DFT results

compound & space group & method & remark & mixing energy relative to SrSi$_2$ and CaSi$_2$ in the I41/amd structure [meV per atom] \\
\hline
Sr3CaSi8 & C222 & PBE & doubtful: it includes the strain energy of another functional's geometry & 4.228 \\
SrCaSi$_4$ & P2/c & PBEsol & - & 5.407 \\